Computed values

At the r2SCAN level, Sc2Mg2Ag2AuZn (P-4m2) shows a DOS(E_F) of 0.55 per eV per atom.
According to r2SCAN, orthorhombic V3FeN (Cmcm) has a DOS(E_F) of 0.75 per eV per atom.
At the r2SCAN level, Y5Ir2Ge (I4/mcm) shows a DOS(E_F) of 0.90 per eV per atom.
At the r2SCAN level, tetragonal MnPd2Au9 (P4/mmm) shows a DOS(E_F) of 0.32 per eV per atom.
At the r2SCAN level, tetragonal MgFeCoP2 (I-4m2) shows a DOS(E_F) of 0.30 per eV per atom.
At the r2SCAN level, cubic NbNi4Ru (F-43m) shows a DOS(E_F) of 1.13 per eV per atom.
According to r2SCAN, tetragonal Y2TaPt4Si3 (P-4m2) has a DOS(E_F) of 0.49 per eV per atom.
According to r2SCAN+rVV10, rhombohedral BaIn3Bi3 (R-3) has a DOS(E_F) of 0.27 per eV per atom.
According to r2SCAN, cubic Fr4RbHg3F12 (Im-3m) has a DOS(E_F) of 0.26 per eV per atom.
At the r2SCAN level, tetragonal La2Pt4AgAl3 (P-4m2) shows a DOS(E_F) of 0.54 per eV per atom.
At the r2SCAN level, tetragonal MgCuAu6 (P4/mmm) shows a DOS(E_F) of 0.30 per eV per atom.
At the r2SCAN level, hexagonal LiMgGa4 (P-6m2) shows a DOS(E_F) of 0.25 per eV per atom.
According to r2SCAN, V5P3N (P63/mcm) has a DOS(E_F) of 0.59 per eV per atom.
According to r2SCAN, cubic LuB12 (lutetium dodecaboride) (Fm-3m) has a DOS(E_F) of 0.072 per eV per atom.
According to r2SCAN, orthorhombic Ba2CuSi (Amm2) has a DOS(E_F) of 0.65 per eV per atom.
At the r2SCAN level, monoclinic Li2Cu2PuSe4 (C2/m) shows a DOS(E_F) of 0.31 per eV per atom.
According to r2SCAN, orthorhombic V2PdPt (Cmmm) has a DOS(E_F) of 0.91 per eV per atom.
At the r2SCAN level, monoclinic Mn16GeC4 (C2/m) shows a DOS(E_F) of 0.40 per eV per atom.
At the r2SCAN level, rhombohedral PtAgB (R-3m) shows a DOS(E_F) of 0.11 per eV per atom.
At the r2SCAN level, Ti2VMn5B2 (P4/mbm) shows a DOS(E_F) of 0.44 per eV per atom.
According to r2SCAN, trigonal Sr3Al2VO9 (P-3m1) has a DOS(E_F) of 0.22 per eV per atom.
According to r2SCAN, cubic Li2CuSn (F-43m) has a DOS(E_F) of 0.25 per eV per atom.
According to r2SCAN, rhombohedral Fe5Co2 (R-3m) has a DOS(E_F) of 0.29 per eV per atom.
At the r2SCAN level, triclinic MgRh4Zn7 (P-1) shows a DOS(E_F) of 0.31 per eV per atom.